Calculated properties

Within r2SCAN meta-GGA, Ge substituting for Si (site 7 of 10) in Sn2Si5 [P1] (1 in 20) is found to have a N(E) within ~0.4 eV of E_F of 0.080 states/eV per atom.

RuZr6S [P-1] was studied in DFT (PBEsol), where its N(E) within ~0.4 eV of E_F equals 0.763 states/eV per atom.